Simulation summary

According to LAK on r2SCAN geometries, an O atom (bonded to 1 In and 2 Ga at 1.86 to 2.27 Å) in a-InGaZnO4 cooled at a rate of 3 × 10¹² K/s (pristine structure from quench run 1) (remark: such values missed their lab check; a learned potential made the glass) has a C_Q(¹⁷O) of 5.60 MHz.